Computed values

Calculations on a freestanding sheet of ordered InSe0.5S0.5 with PBE+D3(BJ) (remark: doubtful) yield an ionisation energy of 6.1 eV.
With SevenNet-l3i5 (machine-learned potential), we obtain for Li2Au3H6 in C2/m, No. 12 (remark: without LO-TO splitting) a highest phonon wavenumber at q = 0 (without LO–TO splitting) of 1850 1/cm.